With optB88-vdW//rev-vdW-DF2, we obtain for AlI3 adsorbate on D0₂₃-type ZrAl3(110), Al termination (remark: the same calculation in rev-vdW-DF2 missed its lab check on binding energies; some starts fell apart, so it may be short-lived) a free energy of adsorption with harmonic vibrational contributions at 200 °C and 10 Pa of -1.17 eV, a free energy of adsorption with harmonic vibrational contributions at 300 °C and 10 Pa of -0.90 eV and a free energy of adsorption with harmonic vibrational contributions at 400 °C and 10 Pa of -0.64 eV.
Calculations on Ni(CO)4* on Al-terminated Ni2Al3(10-11) with rev-vdW-DF2 (remark: this method missed its lab check on binding energies) yield a free energy of adsorption with harmonic vibrational contributions at 200 °C and 10 Pa of -0.69 eV, a free energy of adsorption with harmonic vibrational contributions at 300 °C and 10 Pa of -0.38 eV and a free energy of adsorption with harmonic vibrational contributions at 400 °C and 10 Pa of -0.07 eV.